compound; space group; method; calculated band gap E_g [eV]
HfTa2SiC4; P3m1; MN12-SX; 0.00